DFT results

r²SCAN+rVV10 run on clean Ru(0001), Hf atom (bonded to O and 7 C, and to 3 Ru of the surface) of intact adsorbed Hf(MeCp)2Me(OMe), surface coverage 0.63 nm⁻² (remark: partly dissociated, with a bond stretched by over 18%; at best metastable, as a reacted form is lower) finished: bond length Hf-O = 1.97 Å, shortest bond length Hf-C = 2.38 Å, longest bond length Hf-C = 2.78 Å, shortest bond length Hf-Ru (to the surface) = 2.67 Å, longest bond length Hf-Ru (to the surface) = 3.51 Å, height above the adsorbate-free surface's top heavy atom = 2.4 Å